Relaxed structures from a DFT study of a Si vacancy near the interface of SiO2 on relaxed Si0.75Ge0.25(001)

They can include metastable forms and reference structures, such as a clean host or a free molecule. Learned potentials proposed many of the starting structures, and made any amorphous part.

A periodic cell (Ge24H4O72Si111), relaxed in r2SCAN:
211
Lattice="10.9898 0 0 0 10.9898 0 0.0872 0.6446 30.3031" pbc="T T T"
H 2.694 8.318 0.041
O 10.52 5.32 0.124
O 10.894 0.397 0.288
O 3.476 10.928 0.403
Ge 1.677 7.295 0.534
O 5.256 9.102 0.462
Ge 6.569 1.189 0.572
Si 4.658 4.685 0.694
Si 6.549 6.233 0.718
Si 9.848 10.201 0.747
Si 0.938 1.557 0.831
Si 9.466 4.359 0.902
Si 5.749 8.197 1.743
Si 2.696 0.388 1.812
Si 2.838 5.679 1.886
Si 0.068 8.489 1.914
Si 5.547 2.89 1.954
Si 8.183 0.181 2.051
Si 10.796 2.966 2.204
Si 8.157 5.63 2.285
Si 1.491 9.807 3.248
Si 4.109 1.585 3.289
Si 1.419 4.32 3.29
Si 4.174 7.072 3.25
Si 9.649 7.128 3.326
Si 6.921 9.64 3.291
Si 9.494 1.533 3.492
Si 6.877 4.13 3.497
Ge 5.469 11.074 4.625
Ge 0.021 0.115 4.696
Si 2.762 2.94 4.69
Ge 5.455 5.618 4.716
Ge 0.013 5.676 4.689
Si 2.815 8.433 4.656
Si 8.305 8.417 4.751
Si 8.232 2.875 4.906
Ge 1.401 1.55 6.104
Si 4.088 4.263 6.141
Si 9.643 4.285 6.148
Ge 6.907 7.01 6.112
Ge 1.417 7.07 6.094
Si 4.12 9.754 6.103
Ge 6.83 1.454 6.166
Si 9.641 9.751 6.156
Si 5.457 2.884 7.513
Si 10.998 2.907 7.502
Si 2.744 5.645 7.496
Si 8.269 5.625 7.52
Si 5.492 8.399 7.475
Si 11.006 8.397 7.529
Si 2.772 11.125 7.492
Si 8.256 11.094 7.526
Si 9.625 1.509 8.844
Si 4.117 7.028 8.835
Si 4.097 1.526 8.88
Si 6.894 4.221 8.855
Si 1.387 4.261 8.854
Si 9.602 7.025 8.876
Si 1.423 9.746 8.882
Si 6.86 9.738 8.866
Si 2.749 2.912 10.233
Si 8.275 2.852 10.22
Ge 5.468 5.607 10.206
Ge 10.968 5.603 10.24
Si 8.218 8.395 10.229
Si 2.809 8.39 10.262
Ge 5.47 11.117 10.273
Ge 10.989 11.107 10.253
Si 4.108 4.239 11.632
Si 9.606 4.187 11.621
Ge 1.407 6.998 11.633
Ge 6.827 7.029 11.633
Si 9.576 9.719 11.619
Ge 1.403 1.549 11.667
Ge 6.922 1.507 11.683
Si 4.123 9.746 11.723
Si 8.203 5.561 12.899
Si 5.497 2.915 13.005
Si 2.758 5.581 13.032
Si 10.917 8.329 12.95
Si 10.989 2.898 13.064
Si 5.506 8.401 13.126
Si 2.732 11.126 13.08
Si 8.289 11.065 13.078
Si 9.612 6.812 14.233
Si 6.821 4.354 14.346
Si 1.17 9.769 14.316
Si 4.241 1.486 14.377
Si 9.581 1.552 14.419
Si 1.441 4.189 14.444
Si 3.973 7.07 14.395
Si 7.09 9.603 14.522
Si 8.194 2.974 15.664
Ge 5.493 5.839 15.734
Si 2.442 8.404 15.691
Si 2.854 2.811 15.774
Ge 10.977 5.575 15.773
Si 8.687 8.184 15.837
Ge 5.641 11.036 15.799
Ge 10.963 11.249 15.938
Si 0.409 7.713 16.829
Ge 3.629 10.088 16.865
Si 2.009 0.892 16.992
Si 4.185 4.338 17.029
Si 6.976 1.614 17.081
Ge 9.73 4.013 17.189
Si 7.018 7.094 17.158
O 10.031 10.615 17.423
H 10.755 2.946 17.601
O 3.258 5.312 18.022
O 7.464 5.83 18.091
O 8.078 1.206 18.243
O 6.392 8.162 18.239
Si 5.336 2.717 18.257
H 3.836 9.677 18.318
O 0.563 7.86 18.485
O 1.758 0.873 18.65
O 4.233 1.568 18.682
Si 9.124 11.043 18.691
Si 8.701 5.237 18.952
O 0.878 5.362 19.147
O 8.162 9.827 19.187
O 2.278 3.241 19.297
Si 2.378 4.822 19.288
Si 2.837 1.758 19.477
O 9.587 6.477 19.526
Si 0.182 6.745 19.608
Si 6.859 8.97 19.569
O 5.9 3.197 19.691
O 9.98 0.58 19.99
O 5.527 9.769 20.112
O 8.07 4.527 20.265
Si 6.551 4.22 20.723
O 2.992 5.274 20.697
O 5.619 5.539 20.757
O 4.061 7.634 20.763
O 7.279 8.034 20.84
O 3.064 1.484 21.043
O 0.694 7.044 21.112
Si 4.541 9.104 21.242
Si 4.218 6.117 21.297
Si 10.359 11.241 21.531
O 3.222 9.952 21.571
O 9.961 9.697 21.779
O 0.942 11.347 21.906
O 6.593 3.493 22.139
Si 2.545 11.338 22.067
Si 6.901 8.111 22.419
O 9.52 1.157 22.59
O 5.466 8.865 22.568
Si 0.493 6.699 22.687
O 4.119 5.98 22.904
O 6.887 6.606 22.985
O 11.026 5.197 23.086
O 10.184 7.51 23.152
Si 9.569 8.975 23.161
O 7.965 8.957 23.286
O 1.835 7.048 23.534
O 3.019 0.609 23.588
Si 6.352 3.113 23.672
O 5.008 2.265 23.858
Si 9.122 1.846 24.005
O 7.552 2.147 24.107
O 9.948 3.201 24.161
Si 3.177 6.371 24.162
Si 10.102 4.776 24.362
Si 7.112 5.898 24.423
O 10.204 9.65 24.45
O 6.292 4.501 24.512
O 8.675 5.525 24.507
Si 3.921 1.405 24.674
O 2.847 5.054 25.039
O 3.97 7.413 25.115
O 9.43 0.951 25.307
O 2.97 2.463 25.435
O 6.563 6.94 25.55
Si 10.191 10.599 25.723
O 10.859 5.082 25.756
O 4.623 11.438 25.785
O 0.755 10.877 26.048
Si 3.149 3.904 26.13
Si 5.176 7.518 26.203
O 5.268 9.058 26.698
O 4.603 4.067 26.82
O 9.482 9.912 27.015
Si 4.506 10.444 27.073
Si 10.573 5.054 27.341
O 2.931 10.18 27.336
O 2.166 3.962 27.395
O 4.87 6.594 27.499
Si 1.51 10.909 27.471
O 9.071 5.562 27.693
O 1.593 1.455 27.914
O 10.751 3.537 27.94
Si 5.128 5.062 27.98
O 0.632 6.094 28.03
O 6.689 4.676 28.126
Si 1.256 2.979 28.284
Si 10.069 9.576 28.486
O 0.632 10.065 28.532
O 5.068 11.073 28.475
Si 7.945 5.383 28.839
O 10.09 8.012 28.843
Si 0.259 6.975 29.342
O 4.411 4.896 29.427
O 7.391 6.771 29.519
H 7.358 2.365 29.636
O 9.238 10.341 29.643
O 1.551 3.104 29.864
O 8.549 4.432 30.025
Si 5.043 11.202 30.114

A periodic cell (Ge24H4O72Si111, charge +1, net moment 1 μB), relaxed in r2SCAN:
211
Lattice="10.9898 0 0 0 10.9898 0 0.0872 0.6446 30.3031" pbc="T T T"
H 2.739 8.373 0.056
O 10.652 5.266 0.162
O 10.91 0.391 0.303
O 5.282 9.146 0.439
O 3.506 10.972 0.381
Ge 6.6 1.225 0.536
Ge 1.732 7.345 0.552
Si 4.687 4.719 0.694
Si 6.563 6.282 0.714
Si 0.951 1.56 0.815
Si 9.859 10.212 0.773
Si 9.503 4.384 0.892
Si 5.768 8.246 1.723
Si 2.731 0.424 1.79
Si 5.589 2.925 1.934
Si 2.874 5.714 1.884
Si 0.106 8.52 1.922
Si 8.197 0.225 2.042
Si 10.819 2.982 2.188
Si 8.198 5.683 2.257
Si 4.208 7.115 3.23
Si 1.532 9.849 3.232
Si 4.141 1.628 3.262
Si 1.441 4.351 3.26
Si 9.682 7.169 3.316
Si 6.939 9.685 3.27
Si 9.52 1.565 3.476
Si 6.922 4.175 3.463
Ge 5.497 0.132 4.598
Si 2.856 8.473 4.631
Ge 0.058 0.159 4.665
Si 2.792 2.985 4.657
Ge 0.048 5.714 4.662
Ge 5.498 5.666 4.68
Si 8.333 8.473 4.722
Si 8.27 2.924 4.878
Ge 6.864 1.504 6.126
Ge 1.429 1.601 6.07
Si 4.124 4.311 6.094
Si 9.677 4.335 6.115
Ge 1.459 7.112 6.054
Ge 6.942 7.061 6.073
Si 4.156 9.799 6.069
Si 9.675 9.809 6.116
Si 2.804 0.181 7.44
Si 5.533 8.451 7.438
Si 8.302 0.172 7.486
Si 5.493 2.939 7.463
Si 0.041 2.967 7.472
Si 2.789 5.693 7.458
Si 8.304 5.681 7.474
Si 0.054 8.449 7.467
Si 4.132 1.574 8.81
Si 9.65 1.59 8.815
Si 1.435 4.313 8.816
Si 6.921 4.288 8.797
Si 4.162 7.076 8.791
Si 9.652 7.08 8.807
Si 1.445 9.801 8.815
Si 6.919 9.787 8.808
Si 2.801 2.952 10.174
Si 8.3 2.957 10.187
Ge 5.517 5.665 10.174
Ge 11 5.667 10.19
Si 2.82 8.44 10.188
Si 8.286 8.444 10.159
Ge 0.044 11.179 10.191
Ge 5.522 11.177 10.186
Si 9.624 9.794 11.536
Ge 1.443 1.606 11.605
Ge 6.918 1.614 11.604
Si 4.143 4.283 11.57
Si 9.63 4.297 11.598
Ge 1.465 7.033 11.59
Ge 6.928 7.073 11.569
Si 4.172 9.775 11.585
Si 10.943 8.404 12.898
Si 8.295 11.147 12.94
Si 0.045 2.983 12.993
Si 5.518 3.002 12.991
Si 2.784 5.58 12.992
Si 8.281 5.679 12.959
Si 5.536 8.428 12.969
Si 2.849 11.197 12.962
Si 1.521 9.623 14.069
Si 9.562 1.655 14.208
Si 4.157 6.994 14.248
Si 4.219 1.582 14.344
Si 6.876 4.408 14.349
Si 9.659 7.012 14.315
Si 6.978 9.756 14.306
Si 1.431 4.245 14.446
Si 8.282 3.012 15.634
Si 2.747 8.321 15.565
Si 8.502 8.554 15.657
Ge 5.667 11.171 15.695
Si 2.685 2.69 15.771
Ge 0.059 5.722 15.815
Ge 5.513 5.817 15.81
Ge 10.599 9.667 16.745
Ge 3.775 10.052 16.742
Si 1.795 0.471 16.926
Si 7.119 1.584 17.038
Si 4.144 4.183 17.04
Si 0.992 7.642 16.971
Si 6.998 7.347 17.123
Ge 9.757 4.126 17.178
H 10.771 3.06 17.603
O 8.384 1.001 17.922
O 3.229 5.054 18.13
O 7.595 6.166 18.058
O 6.372 8.443 18.171
H 3.949 9.617 18.186
Si 5.422 2.596 18.265
O 9.932 9.91 18.414
O 1.811 0.543 18.592
O 4.3 1.435 18.605
O 1.135 7.54 18.617
Si 8.734 5.411 18.916
Si 8.933 10.984 19.074
O 2.224 2.917 19.291
O 0.848 5.063 19.305
Si 2.886 1.464 19.399
Si 2.348 4.495 19.379
O 9.761 6.553 19.465
O 5.95 3.139 19.695
Si 0.373 6.567 19.675
Si 6.531 9.085 19.658
O 7.587 10.296 19.667
O 9.729 0.808 20.245
O 8.021 4.686 20.176
O 5.07 9.611 20.165
Si 6.573 4.205 20.725
O 2.992 4.893 20.792
O 5.54 5.441 20.825
O 3.79 7.4 20.815
O 7.032 7.988 20.751
O 3.172 1.106 20.934
O 0.788 6.882 21.193
Si 4.219 8.869 21.346
Si 4.096 5.909 21.365
Si 10.29 11.358 21.705
O 2.903 9.678 21.789
O 9.956 9.785 21.849
O 0.894 0.51 21.943
O 6.753 3.459 22.131
Si 2.474 11.217 22.1
Si 6.757 8.029 22.358
O 5.271 8.662 22.581
O 9.51 1.192 22.847
Si 0.425 6.646 22.751
O 6.887 6.539 22.938
O 4.008 5.877 22.971
O 10.911 5.155 23.139
O 10.101 7.509 23.062
O 7.833 8.947 23.119
Si 9.444 8.959 23.13
O 3.022 0.591 23.571
O 1.728 7.003 23.648
O 5.018 2.232 23.746
Si 6.358 3.11 23.657
Si 3.094 6.339 24.229
Si 9.089 1.862 24.254
O 7.528 2.209 24.274
Si 7.048 5.881 24.409
O 9.956 3.188 24.467
O 6.189 4.507 24.465
Si 10.049 4.781 24.466
O 9.919 9.565 24.515
Si 3.954 1.394 24.623
O 8.598 5.485 24.57
O 2.799 5.036 25.12
O 3.898 7.412 25.13
O 3.026 2.445 25.418
O 9.342 0.898 25.516
O 6.495 6.957 25.497
O 4.671 11.434 25.734
O 10.854 5.243 25.784
Si 10.065 10.486 25.795
O 0.663 10.684 26.015
Si 3.162 3.866 26.159
Si 5.124 7.526 26.192
O 5.217 9.062 26.695
O 4.611 4.048 26.853
Si 4.493 10.474 27.04
O 9.412 9.781 27.102
O 2.909 10.276 27.3
O 2.159 3.901 27.401
Si 10.586 5.162 27.366
Si 1.429 10.873 27.423
O 4.853 6.595 27.49
O 9.089 5.687 27.713
O 1.354 1.438 27.799
O 10.714 3.636 27.946
Si 5.141 5.075 27.979
O 6.715 4.728 28.109
O 0.681 6.165 28.052
Si 1.177 2.965 28.247
O 5.069 11.1 28.442
O 0.62 10.015 28.535
Si 10.053 9.528 28.56
Si 7.952 5.458 28.83
O 10.085 7.991 29.014
O 4.442 4.916 29.436
Si 0.319 6.987 29.402
O 7.373 6.835 29.509
H 7.408 2.415 29.619
O 9.232 10.345 29.688
O 1.545 3.05 29.815
O 8.567 4.509 30.013
Si 5.065 11.239 30.075

A periodic cell (Ge24H4O72Si111, charge +1, net moment 1 μB), relaxed in r2SCAN:
211
Lattice="10.9898 0 0 0 10.9898 0 0.0872 0.6446 30.3031" pbc="T T T"
H 2.734 8.334 0.066
O 10.617 5.256 0.154
O 10.917 0.365 0.305
O 3.5 10.941 0.389
O 5.276 9.111 0.451
Ge 6.602 1.189 0.553
Ge 1.728 7.308 0.568
Si 4.685 4.688 0.703
Si 6.561 6.25 0.732
Si 0.951 1.538 0.824
Si 9.864 10.187 0.785
Si 9.49 4.354 0.896
Si 5.764 8.211 1.738
Si 2.726 0.39 1.803
Si 5.584 2.887 1.943
Si 2.87 5.673 1.897
Si 0.102 8.483 1.934
Si 8.199 0.186 2.057
Si 10.81 2.95 2.194
Si 8.192 5.64 2.275
Si 4.208 7.071 3.247
Si 1.532 9.805 3.247
Si 4.143 1.583 3.276
Si 1.44 4.306 3.273
Si 9.685 7.122 3.331
Si 6.941 9.641 3.284
Si 9.522 1.524 3.491
Si 6.918 4.128 3.481
Si 2.854 8.423 4.649
Ge 5.497 11.072 4.614
Ge 0.055 0.106 4.68
Si 2.791 2.933 4.669
Ge 5.493 5.613 4.697
Ge 0.05 5.662 4.679
Si 8.332 8.42 4.735
Si 8.266 2.873 4.895
Ge 6.866 1.447 6.147
Ge 1.433 1.539 6.079
Si 4.123 4.254 6.113
Si 9.681 4.276 6.133
Ge 1.466 7.048 6.077
Ge 6.945 7.005 6.087
Si 4.16 9.743 6.088
Si 9.675 9.749 6.134
Si 0.046 2.892 7.48
Si 5.49 2.878 7.479
Si 2.791 5.623 7.488
Si 8.306 5.622 7.487
Si 0.052 8.378 7.482
Si 5.539 8.39 7.453
Si 2.802 11.111 7.457
Si 8.302 11.098 7.507
Si 4.133 1.508 8.831
Si 9.659 1.52 8.838
Si 1.431 4.221 8.837
Si 6.927 4.223 8.81
Si 4.173 7.015 8.814
Si 9.659 7.005 8.831
Si 1.445 9.726 8.827
Si 6.921 9.724 8.834
Si 2.798 2.864 10.211
Si 8.302 2.891 10.196
Ge 5.534 5.6 10.192
Ge 11.001 5.565 10.2
Si 2.823 8.37 10.196
Si 8.3 8.381 10.181
Ge 0.04 11.087 10.211
Ge 5.516 11.11 10.206
Ge 1.454 1.476 11.646
Ge 6.934 1.534 11.611
Si 4.153 4.216 11.582
Si 9.632 4.206 11.634
Ge 1.45 6.946 11.569
Ge 6.955 7.007 11.595
Si 4.156 9.723 11.607
Si 9.63 9.71 11.589
Si 10.997 8.292 12.89
Si 5.542 8.378 12.95
Si 11.006 2.831 12.994
Si 5.535 2.93 12.979
Si 2.788 5.526 12.976
Si 8.315 5.626 13.003
Si 2.829 11.053 13.045
Si 8.287 11.088 12.968
Si 4.144 6.984 14.23
Si 4.249 1.504 14.334
Si 6.883 4.341 14.348
Si 1.351 9.584 14.264
Si 6.956 9.69 14.324
Si 9.62 1.478 14.354
Si 1.42 4.131 14.361
Si 9.716 6.967 14.37
Si 8.278 2.961 15.618
Si 2.774 8.251 15.63
Si 2.736 2.687 15.717
Ge 5.544 5.837 15.742
Si 8.54 8.544 15.674
Ge 10.869 10.859 15.688
Ge 5.653 11.11 15.744
Ge 0.089 5.537 15.795
O 9.608 9.631 16.346
Ge 3.718 10.059 16.805
Si 1.864 0.645 16.949
Si 4.062 4.299 16.926
Si 7.008 1.665 17.027
Si 1.698 6.726 17.106
Si 7.012 7.334 17.13
Ge 9.722 4.054 17.2
H 10.688 2.975 17.706
O 2.781 5.357 17.822
O 8.169 1.234 18.128
O 7.522 6.108 18.075
O 6.368 8.412 18.195
Si 5.331 2.757 18.257
H 3.903 9.67 18.262
O 1.157 7.367 18.533
O 1.798 0.685 18.622
O 4.32 1.516 18.652
Si 8.713 5.41 18.906
O 2.336 3.079 19.093
Si 8.945 11.135 19.05
Si 2.239 4.63 19.284
Si 2.89 1.596 19.401
O 9.698 6.628 19.409
O 0.702 5.025 19.456
O 7.746 10.202 19.627
O 5.947 3.275 19.655
Si 0.289 6.588 19.691
Si 6.593 9.089 19.653
O 8.067 4.715 20.222
O 5.178 9.729 20.164
O 9.761 0.886 20.271
O 3.089 5.088 20.531
Si 6.591 4.278 20.733
O 5.599 5.549 20.835
O 3.85 7.54 20.791
O 7.033 8.011 20.788
O 3.082 1.352 20.97
O 0.728 6.979 21.182
Si 4.141 6.036 21.299
Si 4.28 9.011 21.323
O 2.955 9.844 21.683
Si 10.289 11.397 21.733
O 9.981 9.815 21.843
O 0.884 0.57 21.996
O 6.714 3.497 22.125
Si 2.475 11.341 22.099
Si 6.755 8.107 22.39
O 5.28 8.777 22.594
Si 0.411 6.71 22.759
O 9.465 1.189 22.869
O 3.93 5.884 22.881
O 6.854 6.626 22.99
O 10.919 5.21 23.128
O 10.086 7.559 23.099
O 7.841 9.028 23.13
Si 9.45 9.021 23.141
O 3.043 0.631 23.575
O 1.73 7.06 23.635
Si 6.348 3.164 23.664
O 5.026 2.264 23.771
Si 3.091 6.355 24.195
Si 9.085 1.902 24.268
O 7.537 2.298 24.29
O 9.994 3.208 24.421
Si 7.051 5.921 24.433
O 6.159 4.567 24.455
Si 10.059 4.803 24.453
O 8.595 5.483 24.539
O 9.937 9.645 24.51
Si 3.962 1.427 24.648
O 2.788 5.055 25.089
O 3.955 7.394 25.078
O 3.014 2.475 25.418
O 9.327 0.951 25.542
O 6.535 6.974 25.556
O 10.845 5.256 25.781
Si 10.064 10.541 25.812
O 4.669 11.463 25.756
O 0.66 10.746 26.025
Si 3.15 3.899 26.154
Si 5.133 7.531 26.198
O 5.21 9.073 26.675
O 4.604 4.08 26.831
Si 4.49 10.479 27.049
O 9.415 9.807 27.101
O 2.905 10.265 27.284
O 2.16 3.928 27.405
Si 10.581 5.152 27.367
Si 1.439 10.89 27.433
O 4.83 6.609 27.492
O 9.083 5.666 27.712
O 1.411 1.452 27.818
O 10.721 3.62 27.928
Si 5.133 5.087 27.981
O 6.704 4.734 28.098
O 0.677 6.149 28.056
Si 1.192 2.976 28.258
O 0.623 10.027 28.531
O 5.064 11.08 28.457
Si 10.059 9.53 28.558
Si 7.948 5.44 28.837
O 10.096 7.987 28.984
O 4.437 4.908 29.434
Si 0.311 6.973 29.406
O 7.377 6.814 29.525
H 7.406 2.373 29.63
O 9.236 10.328 29.694
O 1.536 3.054 29.83
O 8.558 4.477 30.009
Si 5.063 11.209 30.096

A periodic cell (Ge24H4O72Si111, charge +1, net moment 1 μB), relaxed in r2SCAN:
211
Lattice="10.9898 0 0 0 10.9898 0 0.0872 0.6446 30.3031" pbc="T T T"
O 10.485 5.322 0.026
O 10.923 0.387 0.306
Ge 1.647 7.28 0.445
O 5.29 9.116 0.408
O 3.492 10.928 0.413
Ge 6.573 1.204 0.532
Si 4.658 4.712 0.715
Si 6.567 6.252 0.715
Si 9.86 10.2 0.743
Si 0.965 1.533 0.88
Si 9.48 4.381 0.885
Si 5.769 8.234 1.711
Si 2.735 0.38 1.835
Si 5.576 2.911 1.94
Si 2.836 5.726 1.869
Si 0.093 8.492 1.889
Si 8.197 0.216 2.026
Si 10.825 3.003 2.192
Si 8.194 5.669 2.279
Si 4.189 7.123 3.222
Si 1.521 9.808 3.241
Si 4.143 1.619 3.29
Si 1.445 4.361 3.284
Si 9.68 7.168 3.331
Si 6.942 9.684 3.273
Si 9.513 1.575 3.471
Si 6.909 4.165 3.481
Ge 5.513 0.135 4.625
Ge 0.059 0.162 4.665
Si 2.803 2.993 4.683
Ge 0.055 5.723 4.692
Ge 5.487 5.671 4.686
Si 2.86 8.472 4.66
Si 8.338 8.483 4.743
Si 8.272 2.926 4.898
Ge 1.434 1.601 6.087
Si 4.132 4.325 6.132
Si 9.681 4.341 6.145
Ge 1.47 7.115 6.098
Ge 6.938 7.069 6.093
Si 4.164 9.809 6.1
Si 9.686 9.827 6.146
Ge 6.875 1.514 6.165
Si 2.82 0.203 7.476
Si 8.324 0.199 7.532
Si 0.059 2.975 7.498
Si 5.514 2.961 7.504
Si 2.809 5.709 7.512
Si 8.314 5.702 7.505
Si 0.072 8.47 7.506
Si 5.547 8.47 7.475
Si 6.943 9.81 8.85
Si 4.154 1.596 8.857
Si 9.671 1.628 8.879
Si 1.442 4.321 8.857
Si 6.945 4.311 8.853
Si 4.18 7.111 8.857
Si 9.664 7.105 8.85
Si 1.47 9.822 8.867
Ge 5.561 0.217 10.23
Si 2.826 2.981 10.225
Ge 0.031 5.689 10.226
Ge 5.561 5.711 10.231
Si 8.316 8.483 10.221
Ge 0.06 11.195 10.242
Si 8.334 3.014 10.269
Si 2.847 8.477 10.264
Si 4.173 4.336 11.613
Ge 1.435 7.072 11.64
Si 9.652 9.82 11.629
Ge 1.468 1.62 11.654
Ge 6.973 1.619 11.664
Si 9.657 4.389 11.707
Ge 6.975 7.123 11.66
Si 4.225 9.829 11.659
Si 0.06 3.002 13.021
Si 5.581 3.059 12.991
Si 2.805 5.657 13.015
Si 10.991 8.437 12.995
Si 2.881 11.213 13.013
Si 8.35 11.189 13.045
Si 8.352 5.822 13.131
Si 5.601 8.487 13.063
Si 1.382 9.816 14.238
Si 4.256 1.663 14.32
Si 4.15 7.083 14.312
Si 9.682 1.646 14.372
Si 1.465 4.278 14.425
Si 6.912 4.462 14.391
Si 7.059 9.79 14.461
Si 9.697 7.239 14.608
Si 2.786 8.488 15.611
Si 8.308 3.077 15.661
Ge 0.112 11.211 15.676
Ge 5.668 11.255 15.667
Si 2.818 2.856 15.775
Ge 5.486 5.825 15.8
Ge 0.071 5.643 15.876
Si 8.366 8.631 16.152
Ge 3.799 10.233 16.802
Si 2.019 0.858 16.91
Si 7.06 1.671 16.985
Si 1.439 7.194 17.02
Si 4.148 4.313 17.087
Ge 9.75 4.109 17.289
Si 6.814 7.207 17.259
O 9.063 9.533 17.43
H 10.759 3.037 17.714
O 8.278 1.01 17.888
O 3.127 5.225 18.106
O 7.505 6.037 18.153
H 3.995 9.825 18.249
Si 5.44 2.721 18.281
O 6.037 8.145 18.363
O 1.865 0.726 18.569
O 1.087 7.601 18.563
Si 8.726 10.64 18.628
O 4.377 1.569 18.78
Si 8.729 5.435 19.009
O 2.273 3.041 19.328
Si 2.329 4.613 19.406
O 0.816 5.154 19.35
O 9.724 6.667 19.436
O 7.433 10.12 19.435
Si 2.912 1.578 19.469
O 6.178 3.28 19.599
Si 0.323 6.656 19.696
Si 6.371 8.962 19.725
O 9.86 11.052 19.749
O 5.006 9.624 20.309
O 8.107 4.818 20.379
Si 6.61 4.301 20.753
O 2.973 4.992 20.815
O 5.526 5.498 20.798
O 6.989 8.015 20.895
O 3.08 1.159 21.001
O 3.775 7.439 21.008
O 0.747 6.981 21.203
Si 4.116 5.926 21.446
Si 10.207 11.037 21.361
Si 4.2 8.908 21.528
O 0.769 11.332 21.749
O 9.889 9.521 21.79
O 2.878 9.712 21.931
O 6.602 3.488 22.121
Si 2.345 11.233 22.113
O 9.316 1.028 22.317
Si 6.738 8.023 22.505
O 5.277 8.714 22.746
Si 0.487 6.642 22.779
O 4.05 5.761 23.046
O 6.798 6.499 23.018
O 0.074 5.131 23.165
O 10.131 7.404 23.181
Si 9.48 8.854 23.196
O 7.869 8.852 23.301
O 2.789 0.7 23.595
Si 6.291 3.016 23.628
O 1.821 7.038 23.61
Si 8.987 1.731 23.759
O 4.878 2.265 23.77
O 9.682 3.168 23.803
O 7.401 1.905 23.97
Si 10.018 4.643 24.321
Si 3.121 6.31 24.267
O 6.344 4.357 24.545
O 8.67 5.52 24.523
Si 7.086 5.8 24.459
O 10.121 9.537 24.477
Si 3.812 1.417 24.641
O 9.474 0.936 25.072
O 2.694 5.058 25.172
O 3.955 7.358 25.162
O 2.937 2.471 25.486
O 6.53 6.848 25.576
Si 10.159 10.605 25.66
O 4.553 11.412 25.7
O 10.735 4.691 25.766
O 0.722 10.875 25.997
Si 3.091 3.895 26.211
Si 5.171 7.496 26.233
O 5.269 9.06 26.657
O 4.559 4.113 26.844
O 9.427 10.034 26.997
Si 4.474 10.437 27.015
Si 10.507 4.911 27.349
O 2.902 10.145 27.27
Si 1.486 10.883 27.422
O 2.135 3.927 27.487
O 4.876 6.625 27.566
O 9.014 5.449 27.686
O 1.579 1.412 27.912
O 0.543 6.055 27.907
Si 5.09 5.08 28.025
O 10.728 3.465 28.088
O 6.633 4.643 28.189
Si 1.249 2.916 28.358
Si 10.035 9.595 28.44
O 5.017 11.085 28.423
O 0.61 10.035 28.478
O 10.048 8.013 28.722
Si 7.912 5.343 28.863
Si 0.211 6.963 29.22
O 4.358 4.92 29.462
O 7.398 6.762 29.513
H 7.37 2.369 29.599
O 9.247 10.332 29.644
O 1.628 3.039 29.915
O 8.514 4.42 30.072
Si 5.039 11.214 30.068
H 2.756 8.95 30.262
